Computed values

With rev-vdW-DF2, we obtain for SiH2Cl2 adsorbed on Si-terminated C54-TiSi2(111) precovered with 4.4 CH3CH(CH3)O per nm² (1.36 nm² cell) (remark: the surface itself rearranges; the layer rearranges into a lower form than its reference; an adsorbed state may be short-lived; the search may have missed a lower arrangement of the layer) a net charge of the adsorbed species by Bader analysis of 0.00 e, a ΔΦ (after minus before adsorption) of -0.09 eV and an ω_max of the adsorbate (harmonic) of 2214 cm⁻¹. With r2SCAN+rVV10, we obtain for W(CO)6 adsorbed on the clean AlN(10-10) surface (1.08 intact molecules per nm²) (remark: at best metastable, as a reacted form is lower in r2SCAN+rVV10; a bond of the surface opens) a net charge of the adsorbed species by Bader partitioning of -1.31 e and an adsorbate-induced shift of the vacuum level of 1.16 eV. With rev-vdW-DF2, we obtain for Cl atom on Ni-terminated δ-Ni2Si(100) with axes b < a < c and a CO precoverage of 5.7 nm⁻² (slab area 1.05 × 10⁻¹⁴ cm² per cell) a net charge of the adsorbed species by Bader analysis of -0.60 e, a ΔΦ (after minus before adsorption) of 0.03 eV and an ω_max of the adsorbate (harmonic) of 238 cm⁻¹. With rev-vdW-DF2, we obtain for Co(CO) adsorbed on Al/Co-terminated CoAl(110) precovered with 13.2 Al per nm² (0.91 nm² cell) a net charge of the adsorbed species by Bader analysis of -2.44 e, a ΔΦ (after minus before adsorption) of 0.25 eV and an ω_max of the adsorbate (harmonic) of 1932 cm⁻¹. With rev-vdW-DF2, we obtain for SiHCl2 adsorbed on the Ni/Si-terminated (111) surface of NiSi precovered with Ni at 7.8 nm⁻² (slab area 1.16 × 10⁻¹⁴ cm² per cell) (remark: an adsorbed state may be short-lived) a net charge of the adsorbed species by Bader analysis of -0.09 e, a ΔΦ (after minus before adsorption) of 0.14 eV and an ω_max of the adsorbate (harmonic) of 2144 cm⁻¹. Calculations on acetylacetone (enol) adsorbed on bare β-Si3N4(10-10) (0.76 intact molecules per nm²) with r2SCAN+rVV10 (remark: at best metastable, as a reacted form is lower in r2SCAN+rVV10; a bond of the surface opens) yield a net charge of the adsorbed species by Bader partitioning of -1.52 e, an adsorbate-induced shift of the vacuum level of -0.52 eV and an adsorbate spin magnetic moment from Hirshfeld partitioning (absolute value) of 0.00 μ_B. Calculations on atomic H on mixed-terminated (Al/Ir) IrAl(110) pre-dosed with 11.7 H per nm² (slab area 1.02 × 10⁻¹⁴ cm² per cell) with rev-vdW-DF2 yield a net charge of the adsorbed species by Bader analysis of -0.21 e, a ΔΦ (after minus before adsorption) of -0.17 eV and an ω_max of the adsorbate (harmonic) of 1979 cm⁻¹. With rev-vdW-DF2, we obtain for Mo(CH3C(CH2)(CH3)N)((CH3)3CN) adsorbed on Mo/Si-terminated tetragonal MoSi2(110) a net charge of the adsorbed species by Bader analysis of -1.42 e, a ΔΦ upon adsorption (1 adsorbate per 1.61 nm²) of -0.67 eV and an ω_max of the adsorbate (harmonic) of 3006 cm⁻¹. Calculations on CH3CH* on Al/Cu-terminated η2-CuAl(001), Miller indices in the b < c < a setting with rev-vdW-DF2 yield a net charge of the adsorbed species by Bader analysis of -1.29 e, a ΔΦ upon adsorption (1 adsorbate per 1.23 nm²) of 0.10 eV and an ω_max of the adsorbate (harmonic) of 2946 cm⁻¹. Calculations on SiHCl2 on Si-terminated tetragonal WSi2(112) with 14.5 preadsorbed F atoms per nm² (slab area 1.24 × 10⁻¹⁴ cm² per cell) with rev-vdW-DF2 (remark: the surface itself rearranges; the layer rearranges into a higher form than its reference, and a lower one may exist; the layer has a lower arrangement that the search missed; may include a further rebuilding of the surface) yield a net charge of the adsorbed species by Bader analysis of 0.11 e, a ΔΦ (after minus before adsorption) of -0.17 eV and an ω_max of the adsorbate (harmonic) of 2227 cm⁻¹. With rev-vdW-DF2, we obtain for cyclo[CCH2CH2CHCHCH2CHCH] adsorbed on Rh(100) a net charge of the adsorbed species by Bader analysis of -0.32 e, a ΔΦ upon adsorption (1 adsorbate per 1.16 nm²) of -1.05 eV and an ω_max of the adsorbate (harmonic) of 3016 cm⁻¹. Calculations on adsorbed CO2 on fluorinated bixbyite-phase In2O3(111) with a bridging F density of 3.4 nm⁻² (0.56 intact molecules per nm²) with r2SCAN+rVV10 (remark: a bond of the surface opens) yield a net charge of the adsorbed species by Bader partitioning of -0.18 e and an adsorbate-induced shift of the vacuum level of 0.43 eV. Calculations on adsorbed COOH on Ru(0001) with preadsorbed CO at 5.9 per nm² (slab area 1.02 × 10⁻¹⁴ cm² per cell) with rev-vdW-DF2 yield a net charge of the adsorbed species by Bader analysis of -0.31 e, a ΔΦ (after minus before adsorption) of 0.18 eV and an ω_max of the adsorbate (harmonic) of 3363 cm⁻¹. With r2SCAN+rVV10, we obtain for ZrCp(NMe2)3 adsorbed on bare Si0.5Ge0.5(100), with buckled dimers (p(2×2)) (0.82 intact molecules per nm²) (remark: partly dissociated, with a bond stretched by over 18%; one random arrangement of the alloy) a net charge of the adsorbed species by Bader partitioning of -0.37 e and an adsorbate-induced shift of the vacuum level of -1.65 eV. With rev-vdW-DF2, we obtain for adsorbed CH3O on Mo(321) with preadsorbed CH2CHCH2 at 2.7 per nm² (slab area 1.11 × 10⁻¹⁴ cm² per cell) (remark: the layer rearranges into a higher form than its reference, and a lower one may exist) a net charge of the adsorbed species by Bader analysis of -0.62 e, a ΔΦ (after minus before adsorption) of -0.12 eV and an ω_max of the adsorbate (harmonic) of 2979 cm⁻¹. Calculations on O2 adsorbed on bare tetragonal SrTiO3(001), TiO2-ended (coverage 0.83 per nm², intact) with r2SCAN+rVV10 (remark: the real surface's reconstruction is left out) yield a net charge of the adsorbed species by Bader partitioning of -0.01 e, an adsorbate-induced shift of the vacuum level of -0.16 eV and an adsorbate spin magnetic moment from Hirshfeld partitioning (absolute value) of 1.95 μ_B. With r2SCAN+rVV10, we obtain for HCOOH(ads) on clean Cu(100) (0.99 intact molecules per nm²) a net charge of the adsorbed species by Bader partitioning of -0.06 e and a change in surface work function due to the adsorbate of -0.61 eV. Calculations on CH3O adsorbed on Al/Cu-terminated θ-CuAl2(101) with rev-vdW-DF2 yield a net charge of the adsorbed species by Bader analysis of -0.93 e, a ΔΦ upon adsorption (1 adsorbate per 1.41 nm²) of -0.39 eV and an ω_max of the adsorbate (harmonic) of 3020 cm⁻¹. With rev-vdW-DF2, we obtain for Ir(C2H4)2(acac) adsorbed on Ir(211) precovered with 7.7 O per nm² (1.82 nm² cell, acac: acetylacetonate) a net charge of the adsorbed species by Bader analysis of 0.76 e, a ΔΦ (after minus before adsorption) of -1.48 eV and an ω_max of the adsorbate (harmonic) of 3134 cm⁻¹. With rev-vdW-DF2, we obtain for SiCl4 adsorbed on a silicon-terminated Mo3Si(110) slab precovered with 8.9 carbon atoms per nm² (slab area 1.35 × 10⁻¹⁴ cm² per cell) (remark: the surface itself rearranges; may include a further rebuilding of the surface) a net charge of the adsorbed species by Bader analysis of -0.03 e, a ΔΦ (after minus before adsorption) of -0.10 eV and an ω_max of the adsorbate (harmonic) of 592 cm⁻¹. With rev-vdW-DF2, we obtain for atomic H adsorbed on Al/Ni-terminated NiAl(110) precovered with 3.0 (EtCp) per nm² (slab area 1.64 × 10⁻¹⁴ cm² per cell) a net charge of the adsorbed species by Bader analysis of -0.42 e, a ΔΦ (after minus before adsorption) of 0.00 eV and an ω_max of the adsorbate (harmonic) of 1137 cm⁻¹. Calculations on AlMe2(OiPr) adsorbed on GaN(0001), with NH2 on three in four of the top Ga atoms and NH3 on the rest (0.95 intact molecules per nm²) with r2SCAN+rVV10 (remark: the slab has an unscreened polarization field) yield a net charge of the adsorbed species by Bader partitioning of 0.02 e and an adsorbate-induced shift of the vacuum level of 0.60 eV. With rev-vdW-DF2, we obtain for NbF5 adsorbed on a silicon-terminated NbSi2(10-12) slab precovered with 16.9 niobium atoms per nm² (slab area 1.53 × 10⁻¹⁴ cm² per cell) (remark: the surface itself rearranges; an adsorbed state may be short-lived; it may split as it lands; the layer has a lower arrangement that the search missed; the layer is metastable) a net charge of the adsorbed species by Bader analysis of -2.06 e, a ΔΦ (after minus before adsorption) of 0.39 eV and an ω_max of the adsorbate (harmonic) of 417 cm⁻¹. With rev-vdW-DF2, we obtain for Rh(CH2CHCH2)(CO)2 adsorbed on Si-terminated MnP-type RhSi(011) (axes b < a < c) precovered with 7.6 Cl per nm² (1.58 nm² cell) (remark: the layer rearranges into a higher form than its reference, and a lower one may exist) a net charge of the adsorbed species by Bader analysis of -1.01 e, a ΔΦ (after minus before adsorption) of -0.28 eV and an ω_max of the adsorbate (harmonic) of 3158 cm⁻¹.